Computed values

Task: estimate the HSE06 hybrid DFT result for interstitial C near SiO2 on the (0001)/(000-1) faces of 4H-SiC, model 3 (interface 1, 4H-SiC(0001) (Si face) against a-SiO2, site 1.3 Å into the SiO2, nearest neighbours 1 O + 1 Si for charge +2 and 1 O + 2 Si for charge -2) (remark: one site in one model).
Answer: total spin moment in charge state 0 0.00 μ_B, shortest bond length of the C atom, to O, charge state 0 1.209 angstrom and IAO partial charge on C (charge state 0) -0.12 e